Computed values

## chalcopyrite MgSiP2 in I-42d, Zr substituting for Mg, 1 in 10
r2SCAN+rVV10 results
total spin magnetic moment of the cell: 1.962 μ_B
largest atomic spin magnetic moment: 0.870 μ_B

## HfNiRhZn in I-4m2, No. 119, (100) surface plane, 4.0 Å film
PBEsol results
work function Φ: 4.22 eV

## Ag2Pt3 in I4/mmm, No. 139, (101) surface plane, 8.3 Å film
LDA results
density of states within about 0.2 eV of the Fermi energy: 0.926 states/eV per atom

## Hf2N2Se in Immm, No. 71
SevenNet-l3i5 (machine-learned potential) results
remark: without LO-TO splitting
maximum zone-center phonon frequency (no LO-TO splitting): 614 1/cm

## BeHg3S4 in P1, No. 1, Hg-site Sb (site 3 of 3), 1 in 12
r2SCAN results
a-axis lattice constant: 3.891 angstrom
b-axis length: 7.131 angstrom
unit-cell edge length c: 6.957 angstrom
doped-site bond distance d_avg, averaged over the 4 nearest neighbours: 2.633 angstrom
ΔV_atom/V_atom: 1.647 %

## As2BaNa4 in R-3m, No. 166, (10-11) surface plane, 12.8 Å film
HSE06 results
mean nearest-neighbour distance: 2.947 angstrom
film thickness measured between the outermost atomic centers: 11.60 angstrom
smallest interatomic separation: 2.820 angstrom

## Ba2TiSnO6 in Fm-3m, K substituting for Ba, 1 in 8
LDA results
substitutional energy: 4.64 eV

## Fe2Si4Zr3, (010) surface slab, about 8 Å thick (on the ordered crystal's own axes)
HSE06 results
remark: doubtful
work function Φ: 4.28 eV

## Cd4MgSe5 in I-4, No. 82, (100) surface plane, 19.1 Å film
HSE06 results
mean nearest-neighbour distance: 2.573 angstrom
film thickness measured between the outermost atomic centers: 18.84 angstrom
smallest interatomic separation: 2.442 angstrom

## BaH6MgSr in P3m1, No. 156
PBEsol results
direction-averaged optical dielectric constant: 5.098
zero-frequency electronic refractive index (directional average): 2.258
birefringence (n_e − n_o): 0.042

## NiSiZr in Imm2, No. 44, Zr-site Hf (site 1 of 2), 1 in 8
TM results
remark: doubtful: it includes the strain energy of another functional's geometry
substitutional energy: 0.11 eV

## B2MoTaW2 in Cmmm, No. 65
HSE06 results
remark: doubtful: it includes the strain energy of another functional's geometry
formation energy: -0.42 eV per atom

## InAl3As3Sb in Pm
HSE06 results
theoretical largest energy gap near the Fermi level: 1.410 eV
theoretical energy separation between the highest filled and lowest empty states: 1.410 eV

## Ga3Al3PAs5 in Pmm2, neutral Ga vacancy (next to 3 As and 1 P), 24-atom cell, from the pure elements
WC results
remark: doubtful: it includes the strain energy of another functional's geometry
energy of formation: 3.44 eV

## TiNbCN in I41md, Sb substituting for Nb, 1 in 8
PBEsol results
substitutional energy: 6.24 eV

## Ag2GeHgS2Se2 in Fmm2, No. 42
r2SCAN results
remark: doubtful: the gap is so narrow that the bands may be inverted
directionally averaged hole effective mass (harmonic mean): 0.141 mₑ

## Ag2Au8Sc, (100) surface slab, about 14 Å thick (on the ordered crystal's own axes), with Zn for the outermost Ag
HSE06 results
theoretical band gap: 0.00 eV

## Ag2Cs3KSb2 in Pm, No. 6
r2SCAN+SOC results
average volume per atom: 40.5 A^3/atom

## As5Ga6P in Cm, No. 8, (010) surface plane, 17.9 Å film
HSE06@PBE results
E_vac − E_VBM: 5.29 eV

## Sc3Se2 in Pnma, No. 62, Sc-site W (site 2 of 3), 1 in 24
MS-PBEl results
remark: doubtful: it includes the strain energy of another functional's geometry
substitutional energy: 3.45 eV

## PRh3Y in I4mm, No. 107, (100) surface plane, 5.9 Å film
HSE06 results
remark: doubtful: it includes the strain energy of another functional's geometry
surface energy σ: 1.79 J/m^2

## CoPt2W in I4/mmm, No. 139, W-site Zr, 1 in 9
r2SCAN results
a-axis lattice constant: 3.819 angstrom
unit-cell edge length c: 7.869 angstrom
doped-site bond distance d_avg, averaged over the 12 nearest neighbours: 2.805 angstrom
ΔV_atom/V_atom: 1.044 %

## CrLiSe2 in R-3m, No. 166
HSE06 results
theoretical band gap: 1.34 eV

## Cd3SSe2 in P6_3mc, No. 186, (10-10) surface plane, 3.7 Å film
HSEsol results
conduction band minimum below the vacuum level: 3.57 eV